Formula & Symmetry & experiment & Functional & Hole effective mass m$_{h}$* harmonically averaged over directions [m0] \\
\hline
GaAl3O6 & Cm & - & DFT-PBEsol & 4.044 \\
8H-SZn & - & SZn (phase not stated): hole mass = 0.59 m_e & DFT-PBEsol & 0.387 \\